With transition-state theory on r²SCAN+rVV10, we obtain for the reaction Mo(CO)6 → Mo(CO)5* + CO at a full inhibitor layer of 1,2,4-triazole (bound by triazole + OH* → C2H2N3* + H2O; 3.4 per nm²) on a-SiO2 slab with 4.1 surface OH per nm² (1.45 nm² cell, gas at 10 Pa) (remark: not checked against measurements; one patch of a glass that a learned potential made; the slab has a lower form; with estimated vibrations) a log10 of the prefactor of the reaction from the adsorbed state in s⁻¹ (250 °C) of 12.1 and a log10 of the rate constant of the reaction from the adsorbed state in s⁻¹ (250 °C) of -5.0.